- BaSnSi3O9 in P-6c2: r2SCAN+SOC valence-band spin splitting 6 meV, conduction-band spin splitting Δ<sub>c</sub> 0.00 meV
- LaFe<sub>4</sub>Si<sub>4</sub> in I4/m: r²SCAN ΔE<sub>f</sub> -0.34 eV/atom
- Li<sub>4</sub>RhH<sub>4</sub> in I4/m: r²SCAN bulk elastic modulus 42 GPa
- NaUI6 in C2: r2SCAN+U elastic tensor component C<sub>44</sub> 4.4 GPa, elastic tensor component C<sub>55</sub> 3.8 GPa, elastic tensor component C<sub>66</sub> 3.1 GPa, elastic tensor component C<sub>15</sub> 0.7 GPa, elastic tensor component C<sub>25</sub> 0.7 GPa, elastic tensor component C<sub>35</sub> -0.5 GPa